First-principles data

| Crystal | Symmetry | System | Functional | m_e* [m_e] |
|---|---|---|---|---|
| Pb3Ti2O5F4 | I4/mmm | at 4 GPa | GGA-PBEsol | 0.60 |